formula  system  method  remark  result
clean Cu(111) surface  surface Cu atom (bonded to 9 Cu, and to As of the adsorbate; 0.1 Å above the adsorbate-free surface's top heavy atom) beside intact adsorbed AsH2(tBu), θ = 1.14 nm⁻²  r2SCAN ΔSCF on r2SCAN+rVV10 geometries  its lab check passed, but had no case like this  binding energy of the Cu 2p3/2 photoemission line (zero at the Fermi level, calibrated using one measured line) 933.02 eV; Cu 2p3/2 BE shift from the substrate signal 0.22 eV; Cu 2p3/2 CLS in the initial-state approximation, relative to the substrate peak 0.33 eV; relaxation contribution to the Cu 2p3/2 chemical shift with respect to the substrate peak -0.11 eV
clean Cu₂O(111) surface  surface Cu atom (bonded to O, and to N of the adsorbate; 0.3 Å below the adsorbate-free surface's top heavy atom) beside reacted SiH2(NHtBu)2 (split into C8H21N2Si (on Cu and O) and OH (with O from the slab, with no bond to the surface)), θ = 0.81 nm⁻²  PBEsol ΔSCF on r2SCAN+rVV10 geometries  its lab check passed, but had no case like this; another termination may be more stable; the surface is metastable, as it has a lower form; includes a rearrangement of the slab; its calibration, in a metal, may not carry over; other products may be lower; less sure for a transition metal in a compound  E_B(Cu 2p3/2) (adsorbate-free surface E_vac = 0, calibrated to one experimental line) 937.63 eV
Si(100)-(2×1):H with H–Si–Si–H dimers  Cu atom (in C5H12CuNO; bonded to O and N, and to 2 Si of the surface) of the adsorbed product of the step Si-H* + Cu(dmap)2 → Si-Cu(dmap)* + Hdmap (dmap = 1-dimethylamino-2-propoxo), θ = 0.85 nm⁻²  HSE06 ΔSCF on r2SCAN+rVV10 geometries  its lab check passed, but had no case like this; its calibration, in a metal, may not carry over; the product may have lower forms; less sure for a transition metal in a compound  E_B(Cu 2p3/2) (adsorbate-free surface E_vac = 0, calibrated to one experimental line) 937.53 eV